Zn₂STe [P4̄m2, No. 115]; r²SCAN+rVV10; cell volume per atom 24 Å^3/atom